CsYCdF6 (Imma, orthorhombic) | r2SCAN shifted to the HSE06 gap | long-wavelength index of refraction 1.43 | electronic dielectric constant 2.04 | refractive index at 589 nm 1.44 | birefringence Δn at long wavelengths 0.014 | birefringence Δn at 589 nm 0.015 | Abbe value 80
La2ZnMnO6 (P21/c) | r2SCAN+U shifted to the HSE06 gap | refractive index at 589 nm nearly normal to the ab plane 2.38 | RI at 589 nm (along b) 2.39 | index of refraction at 589 nm along a principal axis tilted 6° from a 2.42
Ti3Mn2RuSi3 (Amm2, orthorhombic) | r²SCAN | NN Mn–Si separation 2.30 angstrom | NN Ru–Si separation 2.35 angstrom | NN Ti–Si separation 2.52 angstrom
NaInThBr6 (P-31c, trigonal) | r2SCAN+rVV10 | In 5s electron count per atom (filled states) 1.9 | indium 5s band centre (filled states only, valence band top at zero) -2.29 eV | In 5p electron count per atom (filled states) 0.8 | Th 6d electron count per atom (filled states) 2.1 | Th 5f electron count per atom (filled states) 0.6 | thorium 5f band centre (filled states only, valence band top at zero) -2.14 eV
Na6BaO4 (P42/nmc, tetragonal) | r²SCAN | Ba 5p electron count per atom (filled states) 5.9 | barium 5p band centre (filled states only, valence band top at zero) -10.54 eV | O 2p electron count per atom (filled states) 5.4 | oxygen 2p band centre (filled states only, valence band top at zero) -0.73 eV
La3CuSnS7 (P63, hexagonal) | r²SCAN | K/G 2.11 | longitudinal sound velocity 4.42 km s⁻¹ | shear wave velocity 2.38 km s⁻¹ | Debye-averaged speed of sound 2.66 km s⁻¹ | T_Debye 276 K | minimum phonon thermal conductivity 0.62 W/(m K)
KAg4F7 (Cm, monoclinic) | r²SCAN | E_hull 6 meV atom⁻¹ | cohesion energy 3.11 eV/atom | ρ 5.64 g/cc
Na5Fe3F14 (P21/c, monoclinic) | HSE | calculated band gap 4.67 eV
SrCaHgPb (F-43m, cubic) | r²SCAN | ΔE(VB1–VB2) 0.59 eV
Sc6AsTe3Se2 (C2/m) | r²SCAN | intensity reflection coefficient at 450 nm 25 % | intensity reflection coefficient at 550 nm 24 % | intensity reflection coefficient at 633 nm 30 % | intensity reflection coefficient at 650 nm 32 %
K3Sr2IrO6 (C2/m, monoclinic) | r²SCAN | volume 16.1 Å³ per atom
CuFeO(PO4) (Pnma, orthorhombic) | r2SCAN+U | K/G 2.54 | longitudinal sound velocity 7.26 km s⁻¹ | shear wave velocity 3.69 km s⁻¹ | Debye-averaged speed of sound 4.13 km s⁻¹ | T_Debye 556 K | minimum phonon thermal conductivity 1.7 W/(m K)
Ba2Pd2Al (Fdd2, orthorhombic) | r²SCAN | CIELAB lightness 75 | CIELAB a* 4 | yellowness (b*) 6 | C*ab 7
LaPd2Si (Cmcm) | r²SCAN | unsigned quadrupole coupling constant (QCC) of Pd 77.4 MHz | position of the highest-frequency peak in the palladium NQR spectrum 21.7 MHz | EFG tensor eigenvalue Vzz for Si -0.81 ×10²¹ V/m² | quadrupole asymmetry parameter for silicon 0.69
SrPH (P21/m, monoclinic) | r2SCAN shifted to the HSE06 gap | long-wavelength index of refraction 2.39 | electronic dielectric constant 5.71 | refractive index at 589 nm 2.69 | birefringence Δn at long wavelengths 0.078 | birefringence Δn at 589 nm 0.173 | optical absorption edge at 1 μm⁻¹ (direct transitions only) 2.39 eV
La3ScAl8 (R3m) | r²SCAN | average QTAIM atomic volume of La 23.2 Å3 | average QTAIM atomic volume of Sc 14.1 Å3 | average QTAIM atomic volume of Al 21.6 Å3